Computed values

Q: What does PET-OMat-S (machine-learned potential) give for LaZn4Si3 in P4/mmm?
A: The shear modulus (VRH average) is 37.58 GPa, the E_Hill is 97.14 GPa, the elastic tensor component C11 is 115.4 GPa, the elastic tensor component C12 is 55.65 GPa, the elastic tensor component C13 is 59.94 GPa and the elastic tensor component C33 is 121.3 GPa.

Task: estimate the MACE-MPA-0 (machine-learned potential) result for Ir8CoRu in P4/m.
Answer: shear modulus (VRH average) 219.1 GPa, E_Hill 554.4 GPa, frequency of the highest optical mode at Γ in the computed cell 192.0 cm^-1, alloy formation enthalpy from the I4/m parent compounds Ir4Co and Ir4Ru 8.464 meV per atom, polycrystalline Poisson's ratio ν (Hill average) 0.265 and longitudinal sound velocity v_l (polycrystalline) 5.853 km/s

Task: estimate the DFT (PBEsol) result for FeNi2HgN in P4/mmm.
Answer: shear modulus (VRH average) 79.81 GPa, E_Hill 212.1 GPa, elastic tensor component C11 312.6 GPa, elastic tensor component C12 150.2 GPa, elastic tensor component C13 144.7 GPa and elastic tensor component C33 356.8 GPa

Task: estimate the SevenNet-0 (machine-learned potential) result for Sn2CGe in Fmm2.
Answer: shear modulus (VRH average) 6.64 GPa, E_Hill 18.60 GPa, polycrystalline Poisson's ratio ν (Hill average) 0.400, longitudinal sound velocity v_l (polycrystalline) 2.837 km/s, S-wave velocity of the polycrystalline material 1.159 km/s and Debye temperature Θ_D from the average sound velocity 130.1 K